Calculated properties

When S substituting for P in BaCd2P2 (P-3m1) (1 in 12) is calculated with r²SCAN+rVV10, the substitution energy is -0.46 eV. We ran optB86b-vdW on MnNbP2 (P-3m1) (remark: doubtful: it includes the strain energy of another functional's geometry) and found that its formation energy is -0.74 eV/atom. We ran DFT (r2SCAN) on the (1 0 1) diiron boride surface (I4/mcm) (thickness t = 6.4 Å) (remark: doubtful: it includes the strain energy of another functional's geometry) and found that its surface energy is 2.59 J/m2. We ran HSE06@PBE on a neutral Si vacancy in GeSiO4 (P21) (24-atom cell) and found that its theoretical widest gap near the Fermi level is 2.055 eV, its theoretical gap between filled and empty levels is 2.016 eV, its net spin moment of the cell is 4 μB and its largest spin moment on one atom is 0.572 μB. We ran DFT-PBE on MgSe2Zn (P3m1) and found that its mean electron effective mass is 0.13 m_e. We ran DFT-PBEsol on the (11-20) MnNiTe2 surface (R-3m) (thickness t = 7.6 Å) and found that its work function is 4.58 eV. We ran HSE06@PBE on the (0001) yttrium oxide surface (R-3c) (thickness t = 5.1 Å) and found that its ionization energy is 4.57 eV. When the (100) surface of WMoN2 (Imm2) (8.6 Å film) is calculated with rev-vdW-DF2, the density of states within about 0.2 eV of the Fermi level is 0.587 states/eV per atom.